Computed values

crystal & system & theory & remark & zinc-67 quadrupolar coupling C_Q [MHz] & asymmetry parameter of the nuclear quadrupole interaction \\
\hline
amorphous InGaZnO4 (cooled at 270 K/ps) & Zn atom (with a share of the trapped electrons; neighbours O at 1.95, 1.97 and 2.01 Å; nearest metal Ga at 2.56 Å; 1.66 Å from the defect) at an O vacancy (charge 0; the missing O was bonded to 1 In, 1 Ga and 2 Zn; nearest metals Zn at 1.7 Å, Zn at 1.7 Å, Ga at 1.7 Å, In at 2.4 Å and In at 3.4 Å) & HSE06 on r2SCAN geometries & such values missed their lab check; a learned potential made the glass; includes a lasting rearrangement of the glass & -9.6 & 0.61 \\